Simulation summary

β-In2Se3 (R-3m, no. 166), +1.5% biaxial strain in the (0001) plane by PBE+D3(BJ) => ε_⊥ (normal to the (0001) plane) -1.611 %
La2ScNb (Pmm2) by MACE-MPA-0 (machine-learned potential) (remark: doubtful: it relaxed to a cell whose proportions differ from the given one's by over 8%) => ΔE_f 0.3 eV/atom
monoclinic Y5LaO9 (Cm, no. 8), +1.6% biaxial strain in the (001) plane, other dimensions held by GGA-PBE => ΔE vs. the undeformed cell 6.648 meV per atom, ⟨σ_∥⟩ (tension positive) 4.617 GPa
orthorhombic ordered Zn0.5Mg0.5BrI (Pmm2, no. 25) by vdW-DF-cx (remark: doubtful) => hole effective mass (harmonic mean over directions) 1.105 mₑ
trigonal In2S3 (P-3m1, no. 164) by LDA (VWN) => calculated energy gap 0.3 eV [experimental value: In2S3 (γ, P-3m1): optical gap = 1.88 eV (300 K, As-doped, absorption)]
tetragonal Ni3Mn (P4/mmm, no. 123), +0.8% uniaxial strain along [001] by GGA-PBE => cell length a 2.505 Å, unit-cell parameter c 7.142 Å, calculated density 8.558 g/cm^3, average nearest-neighbor distance 2.505 Å, minimum distance from Ni to its nearest neighbors 2.505 Å, longest Ni bond length in the first coordination shell 2.524 Å
monoclinic Ga3ScMg2O8 (Cm, no. 8), -0.75% biaxial strain in the (001) plane by MACE-MPA-0+D3(BJ) (machine-learned potential) => ΔE vs. the undeformed cell 0.771 meV per atom, ⟨σ_∥⟩ (tension positive) -1.525 GPa
trigonal AlGa2N3 (P3m1, no. 156) by r²SCAN => V/N 11 Å^3/atom